Q: What does RPBE//rev-vdW-DF2 give for the surface reaction CH3CH2C_ads → CH3CHC_ads + H_ads on single-crystal Rh(111) (remark: not checked against measurements)?
A: The reaction energy (each species adsorbed separately) is 0.30 eV.

Task: estimate the optB88-vdW//rev-vdW-DF2 result for the elementary step N2H4* → NH2NH* + H* on EtCp-covered Ru(0001) (1.9 EtCp nm⁻²) (lateral cell area: 1.59 nm²) (remark: the same calculation in rev-vdW-DF2 missed its lab check on clean surfaces' barriers; the clean surface's cell may differ in width).
Answer: energy of the transition state less that on the clean surface, both relative to the gas 0.53 eV

Q: What does HSE06 (partly with r2SCAN force constants) + T-matrix and Boltzmann transport give for an interstitial hydrogen atom in beta-silicon nitride in P63/m (q = -1, defect density 1×10²⁰ cm⁻³, without phonon-carrier scattering, orientational average) (remark: the same calculation in r2SCAN missed its lab check on dopants that give free carriers; the defect's scattering is probably a little low; this method makes the pure crystal's conductivity far too high)?
A: The lattice thermal conductivity at 200 K is 220 W/(m K), the lattice thermal conductivity at 400 K is 103 W/(m K) and the lattice thermal conductivity at 600 K is 67.3 W/(m K).

Task: estimate the PBEsol + a Boltzmann size-effect model result for SrAg2Ge2 in I4/mmm (orientation-averaged, single crystal, diffuse surface scattering (p = 0)) (remark: not checked against measurements; its bulk resistivity comes from a calculation that missed its lab check).
Answer: square-wire resistivity at 295 K (5 nm wide) 43.4 μΩ cm, square-wire resistivity at 295 K (10 nm wide) 27.9 μΩ cm, square-wire resistivity at 295 K (20 nm wide) 20.0 μΩ cm and square-wire resistivity at 295 K (50 nm wide) 15.3 μΩ cm

Q: What does CCSD(T)//ωB97X-D3(BJ) give for the protolytic cleavage of a ligand from MoF6 by (CH3)2NNH2 yielding Mo(CH3N(CH3)NH)F5 and HF in the gas phase (remark: the same calculation in ωB97M-V missed its lab check on transition metals' reaction enthalpies)?
A: The reaction enthalpy at 298 K is -83.9 kJ/mol.

Q: What does r2SCAN+rVV10//rev-vdW-DF2 give for the reaction SiH2* → SiH* + H* on Mo(111) (remark: the same calculation in rev-vdW-DF2 missed its lab check)?
A: The activation barrier from the adsorbed reactant is 0.09 eV.

Q: What does DFT-LDA give for anatase-phase TiO2 with 1 La substituted for Ti and 1 Li inserted interstitially in a cell of 8 formula units (space group P1, lowest-energy configuration sampled, fully relaxed at zero pressure, a ≤ b in the parent anatase frame, single domain, strain held fixed, 0 K) (remark: the same calculation in r2SCAN+rVV10 missed its lab check; the cell is polar, so this may be a frozen ferroelectric's response)?
A: The permittivity between fields of ±1 MV/cm (along b) is 54.1, the polarization induced by 1 MV/cm (along b, in the stiffer sense) is 4.35 μC/cm², the energy density stored at 1 MV/cm (along b, in the stiffer sense) is 2.14 J/cm³, the polarization induced by 1 MV/cm (along b, in the softer sense) is 5.04 μC/cm² and the energy density stored at 1 MV/cm (along b, in the softer sense) is 2.65 J/cm³.

Q: What does r2SCAN meta-GGA give for interstitial oxygen in a monoclinic ZrO2(010) stack between TiN(001) electrodes, enriched by 5.5 O per nm² (N = 9.2×10¹³ cm⁻², 2.5 Å from the electrode's outermost plane at interface 1) (remark: one site in one model; only its sign was checked against measurements)?
A: The shift of the electron barrier (positive if the effective work function rises) is 0.18 eV.

Task: estimate the PBEsol + Boltzmann transport with a constant mean free path result for LuOs2Si2 in I4/mmm (r2SCAN structure) (remark: the same calculation in r2SCAN missed its lab check).
Answer: ordinary weak-field Hall coefficient at 295 K (negative if electron-like) (field along a) 1.52 ×10⁻¹⁰ m³/C, ordinary weak-field Hall coefficient at 295 K (negative if electron-like) (field along c) 2.49 ×10⁻¹⁰ m³/C and ordinary weak-field Hall coefficient at 295 K (negative if electron-like) (averaged over directions) 1.84 ×10⁻¹⁰ m³/C

Task: estimate the harmonic transition-state theory on RPBE//rev-vdW-DF2 result for the loss of one F atom from adsorbed AlF3 to the Al/Ir-terminated IrAl(110) surface, leaving AlF2* and F*.
Answer: log10 of the forward rate constant in s⁻¹ (200 °C) 5.6, log10 of the forward rate constant in s⁻¹ (300 °C) 7.0, log10 of the forward rate constant in s⁻¹ (400 °C) 7.9, log10 of the backward rate constant in s⁻¹ (300 °C, per site at unit coverages) 11.2 and log10 of the reaction probability per collision from the gas (300 °C) 0.0

Task: estimate the PBE0-D3(BJ)//ωB97X-D3(BJ) result for gaseous Mo(N(CH3)2)Cl3 (remark: the singlet is spin-contaminated, so the true gap may be twice this).
Answer: energy of the singlet relative to the triplet 28.6 kJ/mol

Q: What does HSE06 hybrid DFT give for an interstitial cadmium atom in diamond cubic silicon (ground-state configuration in each charge state)?
A: The relaxation volume (charge +2, Fermi level at the valence band top) is 19.5 Å³, the relaxation volume (charge +2, Fermi level at the conduction band bottom) is 13.9 Å³, the slope of the formation energy with tensile biaxial strain in the (001) plane (charge +2, Fermi level at the valence band top) is -150 meV/% and the slope of the formation energy with tensile strain under uniaxial stress along [110] (charge +2, Fermi level at the valence band top) is -70 meV/%.

Q: What does rev-vdW-DF2 give for the band of the antisymmetric deformation of GeH3 bonded to Ge (2 modes per cell) at the reacting site after the step GeH4(g) → GeH3* + H* (at two bonded surface atoms (bare Ge and bare Ge)) on otherwise H-passivated (110) surface of Ge (A_cell = 1.4 nm²) (remark: the product may have lower forms)?
A: The harmonic wavenumber (intensity-weighted mean) is 839 cm-1.

Q: What does DFT (PBEsol) give for Sc3TlC in Pm-3m (r2SCAN structure) (remark: its Fermi surface is small, so slight doping could change this greatly)?
A: The ballistic conductance per area (across the (001) plane) is 0.0217 ×10¹⁵ S/m², the ballistic conductance per area (across the (110) plane) is 0.0194 ×10¹⁵ S/m² and the ballistic conductance per area (across the (111) plane) is 0.0199 ×10¹⁵ S/m².

Task: estimate the LDA + Landauer transport result for the fcc Cu(111) / about 10 Å of melt-quenched Ti2ON / fcc Cu(111) junction (the lowest in energy of 3 small samples, listed from the bottom up, close-packed rows parallel, the two leads aligned) (remark: the same calculation in r2SCAN missed its lab check on sharp joins of pure metals; a learned potential made the glass; its magnetic state is unsure).
Answer: specific resistance 3.38 fΩ m², mean electron reflection probability 79.0 % and Landauer conductance per area 0.2336 ×10¹⁵ S/m²

Task: estimate the transition-state theory on optB88-vdW//r2SCAN+rVV10 result for isopropanol adsorbed on non-crystalline SiO2 with 4.1 surface OH groups per square nanometer (slab cell with a surface area of 1.45 nm²) (remark: not checked against measurements; one patch of a glass that a learned potential made; the slab has a lower form).
Answer: Arrhenius activation energy of molecular desorption (250 °C) 1.12 eV, log10 of the rate constant of molecular desorption in s⁻¹ (150 °C) 3.9, log10 of the rate constant of molecular desorption in s⁻¹ (250 °C) 6.5, log10 of the rate constant of molecular desorption in s⁻¹ (350 °C) 8.2 and log10 of the rate constant of molecular desorption in s⁻¹ (450 °C) 9.4